DFT-r2SCAN run on LaYAl2O6 in Imm2, -0.8% axial strain in the [100] direction finished: strain-induced change in total energy = 0.816 meV per atom, axial stress under uniaxial loading (tensile positive) = -2.869 GPa
PET-OMat-S (machine-learned potential) run on HfMnRhIr in P-42m finished: min. optical phonon freq. at Γ (imag. as negative) = 59.07 cm-1